First-principles data

Q: What does DFT (r2SCAN) give for Mg diffusion by exchange with a vacancy in IrSi (space group Pnma) (replacing silicon, paired with a silicon vacancy, b the shortest and c the longest axis) (remark: this method missed its lab check; an upper bound)?
A: The activation energy of diffusion at a fixed vacancy concentration is 0.97 eV.

Task: estimate the DFT (r2SCAN) result for Sn migration by the vacancy mechanism in RuTi (space group Pm-3m) (on Ru's site, paired with a vacancy of Ru) (remark: this method missed its lab check; a structure wasn't relaxed in its final electronic state; an upper bound).
Answer: activation energy of diffusion at a fixed vacancy concentration 4.12 eV

Task: estimate the RPBE on r2SCAN geometries result for Rh diffusion by exchange with a vacancy in WSi2 (space group I4/mmm) (substitutional on the Si site, paired with V_Si) (remark: the same calculation in r2SCAN missed its lab check; may not be converged with the cell's size; an upper bound).
Answer: activation energy of diffusion at a fixed vacancy concentration 0.51 eV

Task: estimate the RPBE on r2SCAN geometries result for Ca migration by the vacancy mechanism in TiSi2 (space group Cmcm) (on Si's site, paired with a vacancy of Si, axes a < c < b) (remark: the same calculation in r2SCAN missed its lab check).
Answer: activation energy of diffusion at a fixed vacancy concentration 0.39 eV